DFT results

r2SCAN run on SrTiO3 (Pm-3m), decohesion between adjacent (111) planes, cubic perovskite, stepped fracture surface, in-plane cell 5.52 Å × 9.57 Å (remark: not checked against measurements; in r2SCAN the structure is unstable, or nearly so, even before it's strained; may depend on the slab's thickness) finished: relaxed cleavage energy (sum over both faces, most stable structure found in r2SCAN) = 2.81 J m⁻²
r2SCAN with HSE06 band edges run on HfO2 (P42/nmc), Ni on Hf's site (remark: less sure for a partly filled d or f shell; the host's gap may be too narrow; this method missed its lab check) finished: charge-state transition level (5+/4+) referenced to the VBM = 1.43 eV, charge-state transition level (5+/4+) under the CBM = 4.93 eV, charge-state transition level (4+/1-) referenced to the VBM = 1.59 eV, charge-state transition level (4+/1-) under the CBM = 4.78 eV, charge-state transition level (1-/2-) referenced to the VBM = 2.10 eV, charge-state transition level (1-/2-) under the CBM = 4.27 eV